## AlIrO4 (Cmmm), (010) surface
r²SCAN results
surface energy: 0.92 J/m²

## triclinic CaMo3S4 (No. 2)
HSE results
calculated least direct gap: 1.97 eV
calculated band gap with spin-orbit coupling: 1.92 eV